Calculated properties

Mo((CH3)3CN)2(N(CH3)2)2 adsorbed on Si-terminated tetragonal MoSi2(112) precovered with 4.8 Cl per nm², 1.65 nm² cell by rev-vdW-DF2 (remark: the surface itself rearranges; the layer rearranges into a higher form than its reference, and a lower one may exist) -> q_Bader(ads) -0.29 e, adsorption-induced work function change -2.01 eV, highest unscaled harmonic adsorbate frequency ω_max 3078 cm^-1